The band of the Ga-O stretch of O bonded to Ga and Si (one mode per cell) at the reacting site before the step O-SiH2(NEt2)* + H2O → O-SiH2(OH)* + HNEt2 (earlier: SiH2(NEt2)2 binds at O-H and loses NEt2 as HNEt2) on amorphous InGaZnO4 with 6.9 OH per nm² (1.2 nm² cell) was studied in rev-vdW-DF2 (remark: not checked against measurements; one small patch, and a learned potential made the glass), where its IR intensity per cell with the field normal to the surface equals 9.7 km/mol.

The band of the O-H stretch of hydrogen-bonded OH bonded to Si (the higher in wavenumber of 2 such; one mode per cell) at the reacting site after the step O-H* + HfCl4 → O-HfCl3* + HCl on α-quartz SiO2(10-10) with 7.6 vicinal SiOH/nm² (simulation cell of 1.3 nm²) was studied in rev-vdW-DF2 (remark: not checked against measurements; the product may have lower forms), where its IR intensity per cell with the field normal to the surface equals 0.6 km/mol.

The band of the antisymmetric deformation of CH3 bonded to Pt (4 modes per cell) at the reacting site after the step Pt(MeCp)Me3 → Pt(MeCp)Me2* + Me* on Ru(0001) with 0.25 ML of O in hcp hollows, (2×2) (simulation cell of 1.0 nm²) was studied in r²SCAN+rVV10 (remark: not checked against measurements; the product may have lower forms), where its IR intensity per cell with the field normal to the surface equals 2.6 km/mol.

Within PBEsol, the band of the antisymmetric Si-C stretch of C bonded to four Si (the higher in wavenumber of 2 such; one mode per cell) at the reacting site after the step Si2H6(g) → Si2H5* + H* (at the two atoms of one dimer (bare Si and bare C)) on clean Si(001)-2×1 (2.4 nm² cell) (remark: not checked against measurements; the product may have lower forms; less sure, as it couples to atoms that were held) is found to have an IR intensity per cell with the field normal to the surface of 0.0 km/mol.